One HF molecule in porous methylated silica glass (SiCOH) containing two CH3 groups per three Si (modeled by Si₂₇C₁₈O₄₅H₅₄) (at one cell's bottleneck, centred 2.56 Å from the nearest atom of the undisturbed glass, closest contact H to H 1.92 Å) was studied in rev-vdW-DF2 on r2SCAN+rVV10 geometries (remark: not checked against measurements; the glass is a bond-switching model; a lower path may be missing), where its E_a for permeation (highest transition state on the easiest route through the glass vs. the free gas) equals -0.17 eV and its diffusion energy barrier ΔE_diff (top of the easiest pathway through the glass, with the lowest-energy site as zero) equals 0.36 eV.
One Kr atom in amorphous phase of SiO₂ (at one cell's bottleneck, in a ring of 9 Si and 9 O atoms, centred 2.58 Å from the nearest atom of the undisturbed glass, closest contact Kr to O 2.84 Å) was studied in r2SCAN+rVV10 (remark: not checked against measurements; a learned potential made the glass), where its E_a for permeation (highest transition state on the easiest route through the glass vs. the free gas) equals 0.33 eV, its diffusion energy barrier ΔE_diff (top of the easiest pathway through the glass, with the lowest-energy site as zero) equals 0.62 eV and its ZPE correction to the activation energy of permeation equals 0.01 eV.
Within r2SCAN+rVV10, one Ne atom in amorphous phase of Si₂N₂O (at one cell's bottleneck, in a ring of 5 Si, 4 N and 1 O atoms, centred 2.07 Å from the nearest atom of the undisturbed glass, closest contact Ne to N 2.31 Å) (remark: not checked against measurements; a learned potential made the glass) is found to have an E_a for permeation (highest transition state on the easiest route through the glass vs. the free gas) of 1.73 eV, a diffusion energy barrier ΔE_diff (top of the easiest pathway through the glass, with the lowest-energy site as zero) of 1.78 eV and a ZPE correction to the activation energy of permeation of 0.04 eV.
One N2 molecule in phosphosilicate glass (PSG) with P:Si = 1:8 (Si₃₂P₄O₇₄ model) (at one cell's bottleneck, in a ring of 9 Si, 1 P and 10 O atoms, centred 2.15 Å from the nearest atom of the undisturbed glass, closest contact N to O 2.56 Å) was studied in PBE0-D3(BJ) on r2SCAN+rVV10 geometries (remark: not checked against measurements; the glass is a bond-switching model), where its E_a for permeation (highest transition state on the easiest route through the glass vs. the free gas) equals 0.85 eV and its diffusion energy barrier ΔE_diff (top of the easiest pathway through the glass, with the lowest-energy site as zero) equals 1.01 eV.
One HCl molecule in hydrogenated amorphous SiCN with 39 atomic percent hydrogen (simulated as Si₃₆N₂₂C₂₈H₅₄) (at one cell's bottleneck, in a ring of 9 Si, 6 C and 3 N atoms, centred 2.03 Å from the nearest atom of the undisturbed glass, closest contact H to C 1.95 Å) was studied in rev-vdW-DF2 on r2SCAN+rVV10 geometries (remark: not checked against measurements; the glass is a bond-switching model; for the intact gas, which may also react with the glass; the top is approximate, as no saddle converged), where its E_a for permeation (highest transition state on the easiest route through the glass vs. the free gas) equals 0.63 eV and its diffusion energy barrier ΔE_diff (top of the easiest pathway through the glass, with the lowest-energy site as zero) equals 0.99 eV.
One HF molecule in hydrogenated amorphous silicon carbide (SiC:H) with 42% H (modelled as Si40C44H60) (at one cell's bottleneck, in a ring of 12 Si and 12 C atoms, centred 1.52 Å from the nearest atom of the undisturbed glass, closest contact H to H 1.15 Å) was studied in r2SCAN+rVV10 (remark: not checked against measurements; the glass is a bond-switching model), where its E_a for permeation (highest transition state on the easiest route through the glass vs. the free gas) equals 0.72 eV, its diffusion energy barrier ΔE_diff (top of the easiest pathway through the glass, with the lowest-energy site as zero) equals 1.09 eV and its ZPE correction to the activation energy of permeation equals 0.06 eV.
One Ne atom in amorphous AlN was studied in r2SCAN+rVV10 (remark: not checked against measurements; a learned potential made the glass), where its overall permeation barrier along the optimal minimum-energy path (MEP) through the glass, referenced to the isolated gas species (5-cell median) equals 4.02 eV and its ZPVE-corrected permeation energy barrier (top of the easiest percolation path through the glass, free gas taken as zero, median over 5 cells) equals 4.08 eV.
Within PBE0-D3(BJ) on r2SCAN+rVV10 geometries, one CO molecule in amorphous Si4O5N2 (at one cell's bottleneck, in a ring of 6 Si, 1 N and 5 O atoms, centred 1.98 Å from the nearest atom of the undisturbed glass, closest contact C to O 2.39 Å) (remark: not checked against measurements; a learned potential made the glass; for the intact gas, which may also react with the glass) is found to have an E_a for permeation (highest transition state on the easiest route through the glass vs. the free gas) of 1.64 eV.
One Kr atom in organosilicate glass (SiCOH) with CH3/Si = 1/3 (Si₃₀C₁₀O₅₅H₃₀ model) (at one cell's bottleneck, centred 1.52 Å from the nearest atom of the undisturbed glass, closest contact Kr to H 2.78 Å) was studied in r2SCAN+rVV10 (remark: not checked against measurements; the glass is a bond-switching model), where its E_a for permeation (highest transition state on the easiest route through the glass vs. the free gas) equals 0.10 eV, its diffusion energy barrier ΔE_diff (top of the easiest pathway through the glass, with the lowest-energy site as zero) equals 0.36 eV and its ZPE correction to the activation energy of permeation equals 0.01 eV.
Within rev-vdW-DF2 on r2SCAN+rVV10 geometries, one NO molecule in borophosphosilicate glass (BPSG) with 3 B and 2 P atoms per 14 Si atoms (Si₂₈B₆P₄O₇₅ cell) (at one cell's bottleneck, in a ring of 5 Si, 1 B, 1 P and 7 O atoms, centred 2.21 Å from the nearest atom of the undisturbed glass, closest contact N to B 2.52 Å) (remark: not checked against measurements; the glass is a bond-switching model; the search can miss sites where the gas takes an electron or reacts) is found to have an E_a for permeation (highest transition state on the easiest route through the glass vs. the free gas) of 0.52 eV and a diffusion energy barrier ΔE_diff (top of the easiest pathway through the glass, with the lowest-energy site as zero) of 0.81 eV.
One H2O molecule in amorphous phase of HfSiO₄ (at one cell's bottleneck, in a ring of 2 Hf, 5 Si and 7 O atoms, centred 1.82 Å from the nearest atom of the undisturbed glass, closest contact H to O 1.77 Å) was studied in r2SCAN+rVV10 (remark: not checked against measurements; a learned potential made the glass; for the intact gas, which may also react with the glass), where its E_a for permeation (highest transition state on the easiest route through the glass vs. the free gas) equals 0.16 eV, its diffusion energy barrier ΔE_diff (top of the easiest pathway through the glass, with the lowest-energy site as zero) equals 1.56 eV and its ZPE correction to the activation energy of permeation equals 0.11 eV.
One HF molecule in amorphous SiO2 with one OH group to six Si (modelled as Si36O75H6) (at one cell's bottleneck, in a ring of 11 Si and 11 O atoms, centred 1.67 Å from the nearest atom of the undisturbed glass, closest contact H to O 1.47 Å) was studied in PBE0-D3(BJ) on r2SCAN+rVV10 geometries (remark: not checked against measurements; the glass is a bond-switching model), where its E_a for permeation (highest transition state on the easiest route through the glass vs. the free gas) equals 0.24 eV and its diffusion energy barrier ΔE_diff (top of the easiest pathway through the glass, with the lowest-energy site as zero) equals 0.93 eV.